Calculated properties

| Crystal | Symmetry | Functional | Result |
|---|---|---|---|
| Sr2IrNbO6 | P21/m, no. 11 | HSE06 | theoretical smallest direct band-gap energy Eg,dir 1.90 eV; theoretical Eg^SOC 1.70 eV; theoretical minimum direct band gap with spin-orbit coupling 1.74 eV |
| AcCo2PaO6 | R-3, no. 148 | HSE06 | theoretical smallest direct band-gap energy Eg,dir 4.04 eV; theoretical Eg^SOC 3.77 eV |
| Ba2(O2)F2 | P21/c, no. 14 | HSE06 | theoretical smallest direct band-gap energy Eg,dir 5.11 eV; theoretical Eg^SOC 5.06 eV |
| Be(NH3)4Cl2 | Pna21, no. 33 | HSE06 | theoretical smallest direct band-gap energy Eg,dir 6.32 eV; theoretical Eg^SOC 6.29 eV |